DFT results

1. ZnAlAsSe (R3m), (11-20) surface, 8.0 Å film: LAK electron affinity χ 3.46 eV
2. TaCuAl6 (No. 123), neutral oxygen interstitial, 32-atom cell, from the pure elements: r²SCAN formation energy E_f -3.26 eV
3. Cu8Sb, (110) thin film, about 11 Å thick, with Au for the outermost Cu: LDA (remark: doubtful) electronic DOS in a window of about ±0.2 eV centered on the Fermi energy 0.321 states/eV per atom
4. Ca2In5Ga (I4/mmm): MVS electronic DOS in a window of about ±0.4 eV centered on the Fermi energy 0.425 states/eV per atom
5. L12 Pt3Ag, lithium dopant on a platinum site, 1 in 24: r²SCAN+D3(BJ)+SOC electronic DOS in a window of about ±0.4 eV centered on the Fermi energy 0.843 states/eV per atom
6. O1-NiO2: PBEsol+DMFT largest local d moment surviving at long times in the paramagnet 0.000 μ_B, largest instantaneous d-electron local moment 1.195 μ_B
7. Cs2PdH2(0 0 1) slab (No. 58), 8.1 Å film: r²SCAN+SOC computed lowest direct bandgap 1.889 eV
8. Se(1 1 1) slab (No. 221), 9.7 Å film: GGA-PBEsol (remark: doubtful) electronic DOS in a window of about ±0.2 eV centered on the Fermi energy 0.418 states/eV per atom